- tetragonal Ca₃Pm₃TlCSbN [P4mm]: r2SCAN meta-GGA cell volume per atom 24.7 Å^3/atom
- monoclinic Ga₃N₂ [Pm]: r2SCAN meta-GGA mass per unit volume 6.20 g/cm^3, decomposition energy (negative if stable) 38 meV per atom, E_coh per atom 4.10 eV atom⁻¹, Fermi-level density of states 0.06 per eV per atom
- CeThO4 [P4/mmm]: r2SCAN meta-GGA cell volume per atom 14.0 Å^3/atom
- rhombohedral CoSn [R3̄m]: r2SCAN meta-GGA cell volume per atom 20.2 Å^3/atom
- trigonal zinc titanium nitride (ZnTiN₂) [P3m1], (011̄2) face: r2SCAN meta-GGA surface formation energy 1.40 J/m^2
- La2V5Sb3 [Amm2]: r2SCAN+rVV10 (remark: the magnetic order is undecided) maximum atomic magnetic moment μ_max 1.89 μB, μ_0M 0.01 T, magnitude of the spin polarisation of the Fermi-level density of states 1 %
- orthorhombic copper metasilicate (CuSiO₃) [Pmc2₁]: r2SCAN+U bulk modulus 45 GPa
- orthorhombic Hf₂GeO₆ [Pbcn]: r2SCAN meta-GGA mass per unit volume 8.82 g/cm^3, decomposition energy (negative if stable) 52 meV per atom, E_coh per atom 6.84 eV atom⁻¹